Calculations on a neutral As-on-Sb antisite in In4PAs2Sb [P-42m] (32-atom cell, from the pure elements) with DFT (LDA) (remark: doubtful: it includes the strain energy of another functional's geometry) yield a defect formation energy of -0.25 eV. Calculations on a neutral Li monovacancy (site 2 of 2) in lithium aluminum gallium oxide Li3AlGa2O6 [#12] (36-atom cell, from the pure elements) with DFT (r2SCAN) yield a defect formation energy of 5.37 eV. With DFT-PBEsol, we obtain for a neutral Si monovacancy (next to 4 Si) in Si4Ge3Sn [#38] (32-atom cell, from the pure elements) a defect formation energy of 1.06 eV. With DFT (r2SCAN), we obtain for a neutral vanadium-on-Ta antisite defect in TaVRh6 intermetallic [#123] (32-atom cell, from the pure elements) a defect formation energy of 0.92 eV. With hybrid DFT (HSE06), we obtain for a neutral Cu interstitial in SrSnP2O8 [#147] (36-atom cell, from the pure elements) (remark: doubtful: it includes the strain energy of another functional's geometry) a defect formation energy of 3.76 eV. With rVV10, we obtain for a neutral Se monovacancy in CrSeBr (chromium selenide bromide) [#156] (27-atom cell, from the pure elements) a defect formation energy of 2.81 eV. Calculations on a neutral As monovacancy (site 1 of 2) in Ga3N2As [#156] (36-atom cell, from the pure elements) with GAM (remark: doubtful: it includes the strain energy of another functional's geometry) yield a defect formation energy of -3.35 eV. With DFT (LDA), we obtain for a neutral In-on-Sc antisite defect (site 4 of 4) in yttrium scandium indium nitride YSc4InN6 [#156] (36-atom cell, from the pure elements) (remark: doubtful: it includes the strain energy of another functional's geometry) a defect formation energy of 4.74 eV. With MACE-MPA-0 (machine-learned potential), we obtain for a neutral B interstitial in BaNi2Ga2 intermetallic [#63] (30-atom cell, from the pure elements) (remark: doubtful: it relaxed to a cell whose proportions differ from the given one's by over 8%) a defect formation energy of 0.34 eV. With BLYP, we obtain for a neutral O interstitial in CaSn2Sb [P4/mmm] (32-atom cell, from the pure elements) (remark: doubtful: it includes the strain energy of another functional's geometry) a defect formation energy of -2.04 eV. Calculations on a neutral H interstitial in LaRhAl5 intermetallic [#123] (28-atom cell, from the pure elements) with r2SCAN-L (remark: doubtful: it includes the strain energy of another functional's geometry) yield a defect formation energy of 0.03 eV. Calculations on a neutral vanadium monovacancy in VZn3Ga3 intermetallic [#166] (28-atom cell, from the pure elements) with DFT-PBEsol yield a defect formation energy of 2.41 eV. Calculations on a neutral Ti-on-Ga antisite defect (next to 1 Cu, 3 Ga and 7 Ti) in Ti3CuGa3 intermetallic [#12] (42-atom cell, from the pure elements) with DFT (r2SCAN) yield a defect formation energy of 1.48 eV. Calculations on a neutral Ga-on-Al antisite defect (next to 3 P and 1 Sb) in Ga4Al2P3Sb3 [#156] (36-atom cell, from the pure elements) with hybrid DFT (HSE06) (remark: doubtful: it includes the strain energy of another functional's geometry) yield a defect formation energy of 0.37 eV. With r2SCAN+rVV10, we obtain for a neutral Al-on-Ru antisite defect (next to 8 Al, 3 Ni and 3 Ru) in Ru2CoNi3Al6 intermetallic [#156] (48-atom cell, from the pure elements) a defect formation energy of 1.03 eV. With hybrid DFT (HSE06), we obtain for neutral interstitial C in hafnium tungsten ruthenium carbide HfWRuC [#187] (32-atom cell, from the pure elements) (remark: doubtful: it includes the strain energy of another functional's geometry) a defect formation energy of 0.04 eV. Calculations on a neutral Te monovacancy (site 2 of 4) in a sheet of ReTe2 (rhenium ditelluride) (36-atom cell, Te-rich) with PET-OMat-S (machine-learned potential) yield a defect formation energy of 2.54 eV. Calculations on a neutral Sc monovacancy in scandium titanium vanadium oxide ScTi2VO6 [#146] (40-atom cell, from the pure elements) with DFT (r2SCAN) (remark: doubtful: the reference from which the result counts may be unsound) yield a defect formation energy of 3.15 eV. Calculations on a neutral Ag-on-Sn antisite defect (site 1 of 2) in silver tin antimonide AgSn4Sb5 [#139] (50-atom cell, from the pure elements) with DFT-PBEsol yield a defect formation energy of 0.51 eV. Calculations on neutral interstitial P in rubidium gallium phosphide RbGaP [#12] (36-atom cell, from the pure elements) with r2SCAN+D4 yield a defect formation energy of 1.39 eV. With DFT-PBEsol, we obtain for a neutral La vacancy (8-fold site) in Mg3La4Ag [P4/mmm] (32-atom cell, from the pure elements) (remark: doubtful) a defect formation energy of 1.62 eV. With r2SCAN+SOC, we obtain for a neutral Se monovacancy (site 1 of 5) in Ta2Mo2S3Se5 [#156] (48-atom cell, from the pure elements) (remark: doubtful: it includes the strain energy of another functional's geometry) a defect formation energy of 3.11 eV. With OFR2, we obtain for a neutral Ir monovacancy in IrPTe [#198] (24-atom cell, from the pure elements) a defect formation energy of 4.19 eV. Calculations on neutral interstitial Sn in AuInSn intermetallic [#8] (36-atom cell, from the pure elements) with r2SCAN+rVV10 yield a defect formation energy of 1.89 eV. Calculations on a neutral Ge vacancy (next to 2 Ge and 2 Si) in Si3Ge2Sn [P1] (48-atom cell, from the pure elements) with DFT-PBEsol (remark: doubtful: a label or description may not fit the structure that was computed) yield a defect formation energy of 0.94 eV. Calculations on a neutral Ne interstitial in hafnium tantalum germanide Hf3Ta2Ge3 [#193] (32-atom cell, from the pure elements) with vdW-DF3-opt2 (remark: doubtful: it includes the strain energy of another functional's geometry) yield a defect formation energy of 3.84 eV. With SevenNet-l3i5 (machine-learned potential), we obtain for a neutral N monovacancy (site 2 of 6) in scandium gallium aluminum nitride ScGa2Al3N6 [#156] (36-atom cell, from the pure elements) a defect formation energy of 4.31 eV. With DFT (LDA), we obtain for neutral interstitial Rb in rubidium manganese iodide Rb2MnI6 [#225] (36-atom cell, from the pure elements) (remark: doubtful: it includes the strain energy of another functional's geometry) a defect formation energy of -2.69 eV. With PET-OMAD-S (machine-learned potential), we obtain for a neutral W monovacancy (site 2 of 2) in tantalum tungsten carbide Ta2W3C5 [#187] (40-atom cell, from the pure elements) a defect formation energy of 6.01 eV. Calculations on a neutral Si monovacancy (site 1 of 3) in Ge3Si3N8 [#9] (28-atom cell, from the pure elements) with DFT (r2SCAN) yield a defect formation energy of 11.87 eV. Calculations on a neutral O monovacancy in SrPbTeO6 [#149] (27-atom cell, from the pure elements) with SCAN+rVV10 (remark: doubtful: it includes the strain energy of another functional's geometry) yield a defect formation energy of 2.62 eV. Calculations on a neutral Y-on-Sc antisite defect (site 3 of 3) in yttrium scandium nitride YSc5N6 [#123] (48-atom cell, from the pure elements) with MACE-MPA-0 (machine-learned potential) yield a defect formation energy of 0.75 eV.